DFT results

CH3C(C)CH2(ads) → CH3C(C)CH(ads) + H(ads) on Si-terminated TaSi2(10-12)
functional: RPBE//rev-vdW-DF2
remark: the surface itself rearranges
ETS − EIS, with the adsorbed reactant as initial state: 0.70 eV

gaseous LuCl3, name: lutetium trichloride
functional: ωB97X-D3(BJ)
harmonic frequency ω_1 (of 6 modes, lowest first): 38 cm⁻¹
harmonic frequency ω_2 (of 6 modes, lowest first): 79 cm⁻¹
harmonic frequency ω_3 (of 6 modes, lowest first): 81 cm⁻¹
harmonic frequency ω_4 (of 6 modes, lowest first): 346 cm⁻¹
harmonic frequency ω_5 (of 6 modes, lowest first): 368 cm⁻¹
harmonic frequency ω_6 (of 6 modes, lowest first): 368 cm⁻¹